With r2SCAN+rVV10, we obtain for the monoclinic In2BiO3F3 (011) surface in P21/c a surface formation energy of 0.79 J m⁻².
With r2SCAN+rVV10, we obtain for the monoclinic SnPbK2I2Cl4 (001) surface in P21/c a surface formation energy of 0.21 J m⁻².
With r2SCAN meta-GGA, we obtain for the trigonal Fe2Cr (10-11) surface in P-3m1 a surface formation energy of 2.43 J m⁻².
Calculations on the hexagonal GaZr2 (0001) surface in P63/mmc with r2SCAN meta-GGA yield a surface formation energy of 1.86 J m⁻².
With r2SCAN meta-GGA, we obtain for the monoclinic SnRhBr5 (10-2) surface in P21 a surface formation energy of 0.03 J m⁻².
With r2SCAN+rVV10, we obtain for the (02-21) surface of In9Sn7PTe15 in R-3m a surface formation energy of 0.37 J m⁻².
With r2SCAN meta-GGA, we obtain for the orthorhombic RuSn2SrBa3O10 (010) surface in Cmc21 a surface formation energy of 0.78 J m⁻².
With r2SCAN meta-GGA, we obtain for the trigonal ScAg2S2Cl (10-10) surface in P-3m1 (remark: perhaps lowered by a distortion) a surface formation energy of 0.29 J m⁻².
With r2SCAN meta-GGA, we obtain for a (10-10)-oriented surface of hexagonal chromium monoarsenide (CrAs) in P63/mmc a surface formation energy of 1.39 J m⁻².
Calculations on the monoclinic Mg2CaLi4Si2N6 (010) surface in C2/m with r2SCAN meta-GGA yield a surface formation energy of 1.17 J m⁻².
With r2SCAN+U, we obtain for the monoclinic Al4NiGeO9 (13-1) surface in Cc (remark: may be polar) a surface formation energy of 1.81 J m⁻².
With r2SCAN+rVV10, we obtain for the tetragonal Bi4Pb3Pd3 (114) surface in I4/m a surface formation energy of 0.65 J m⁻².
Calculations on the triclinic Sc5CdLu5SiO18 (1-10) surface in P1 with r2SCAN meta-GGA yield a surface formation energy of 1.31 J m⁻².
Calculations on the rhombohedral Ta3Cd4SbO14 (12-32) surface in R-3m with r2SCAN meta-GGA (remark: may be polar) yield a surface formation energy of 1.60 J m⁻².
Calculations on a (100)-oriented surface of cubic niobium(III) nitride (NbN) in Fm-3m with r2SCAN meta-GGA yield a surface formation energy of 1.22 J m⁻².
With r2SCAN meta-GGA, we obtain for the orthorhombic NbZr2O2N3 (110) surface in Cmcm a surface formation energy of 0.96 J m⁻².